Simulation summary

HSE06 hybrid DFT gives K2TeF6 [P-3, No. 147] a calculated minimum direct band gap of 4.85 eV. HSE06 hybrid DFT predicts that Cu2In3Si6As9 [P1, No. 1] has a calculated minimum direct band gap of 1.39 eV, a ρ_calc of 4.82 g/cm³ and a formation energy ΔEcp relative to the most competing phases of 33 meV atom⁻¹. r²SCAN+D4 gives NH2Cl [P21] a calculated minimum direct band gap of 3.69 eV. HSE06 hybrid DFT predicts that K3NaAu2As2 [P21/m] has a calculated minimum direct band gap of 1.50 eV. HSE06+D3 gives Sr3Pb5TeBr14 [Cm] a calculated minimum direct band gap of 2.60 eV, a ρ_calc of 6.12 g/cm³ and a formation energy ΔEcp relative to the most competing phases of 15 meV atom⁻¹. HSE06 hybrid DFT predicts that Ag4CuI4Br [I4, No. 79] has a calculated minimum direct band gap of 2.13 eV. HSE06 hybrid DFT gives LaOBr3 [P21, No. 4] a calculated minimum direct band gap of 2.78 eV. HSE06 hybrid DFT gives HeCa2Si [Fm-3m, No. 225] a calculated minimum direct band gap of 2.43 eV and a ρ_calc of 1.95 g/cm³. HSE06 hybrid DFT predicts that BaAgSF [P4/nmm, No. 129] has a calculated minimum direct band gap of 2.59 eV. HSE06 hybrid DFT gives SrAgAs [P63/mmc, No. 194] a calculated minimum direct band gap of 0.43 eV. HSE06 hybrid DFT predicts that K4BeP2 [R-3m] has a calculated minimum direct band gap of 1.93 eV. HSE06 hybrid DFT gives Li3AuS2 [Ibam, No. 72] a calculated minimum direct band gap of 2.75 eV. HSE06 hybrid DFT predicts that RbInAl2Te4 [I422, No. 97] has a calculated minimum direct band gap of 2.74 eV. HSE06 hybrid DFT predicts that KBP2O7 [P-1, No. 2] has a calculated minimum direct band gap of 8.02 eV. HSE06 hybrid DFT predicts that Ge2Te3Br4 [P-3m1, No. 164] has a calculated minimum direct band gap of 1.15 eV. HSE06 hybrid DFT predicts that KAgSe [P4/nmm, No. 129] has a calculated minimum direct band gap of 1.40 eV. HSE06 hybrid DFT predicts that ZnPt(CN)4 (zinc tetracyanoplatinate) [P42/mcm, No. 132] has a calculated minimum direct band gap of 5.59 eV. HSE06 hybrid DFT gives BiRuTe [P21/c, No. 14] a calculated minimum direct band gap of 1.02 eV. HSE06 hybrid DFT gives Rb3CrN3 [P-1] a calculated minimum direct band gap of 1.81 eV. r2SCAN meta-GGA predicts that Rb3TlF4 [Pm-3m] has a calculated minimum direct band gap of 4.88 eV. HSE06 hybrid DFT predicts that RbCuSc2Se4 [Cmcm] has a calculated minimum direct band gap of 1.70 eV. r²SCAN+rVV10 gives CrOBr2 [Immm, No. 71] a calculated minimum direct band gap of 0.48 eV. HSE06 hybrid DFT predicts that Cs2SnAs2 [Ibam, No. 72] has a calculated minimum direct band gap of 2.01 eV. r2SCAN meta-GGA gives KBeNbO4 [Pna21, No. 33] a calculated minimum direct band gap of 5.36 eV. HSE06 hybrid DFT predicts that KLaCdO3 [R3m, No. 160] has a calculated minimum direct band gap of 3.01 eV. HSE06+D3 predicts that LiMgAs [Pnma, No. 62] has a calculated minimum direct band gap of 1.42 eV, a ρ_calc of 3.69 g/cm³ and a formation energy ΔEcp relative to the most competing phases of 20 meV atom⁻¹. HSE06 hybrid DFT predicts that SbS2 [C2/m, No. 12] has a calculated minimum direct band gap of 2.04 eV. r2SCAN meta-GGA predicts that CsTa(PO4)2 [P21/m, No. 11] has a calculated minimum direct band gap of 3.60 eV. HSE06 hybrid DFT gives Li4ZnN2 [R-3m] a calculated minimum direct band gap of 3.12 eV. HSE06 hybrid DFT predicts that KAuSe [Cmcm, No. 63] has a calculated minimum direct band gap of 3.15 eV. HSE06 hybrid DFT predicts that Lu2AgCuSe4 [Pmn21] has a calculated minimum direct band gap of 2.54 eV. HSE06 hybrid DFT gives KAlMo2O8 (potassium aluminum molybdate) [P-3m1, No. 164] a calculated minimum direct band gap of 5.42 eV.